[HSE06] AlIn5P4Sb2 (Cm, no. 8), +1% uniaxial deformation along [010]: theoretical direct band gap = 0.490 eV
[r2SCAN] Zr2CN (C2/m, no. 12): density of states within about 0.2 eV of the Fermi energy = 0.238 states/eV per atom
[MACE-MPA-0 (machine-learned potential)] AuCu2Ag5 (Pm, no. 6): volume per atom = 16.6 A^3/atom
[r2SCAN] In2TiZr3C2 (P3m1, no. 156): density of states within about 0.2 eV of the Fermi energy = 0.268 states/eV per atom, G_Hill = 91.44 GPa, E_Hill = 221.4 GPa, elastic stiffness coefficient c11 = 267.6 GPa, elastic stiffness coefficient c12 = 65.69 GPa, elastic stiffness coefficient c13 = 61.23 GPa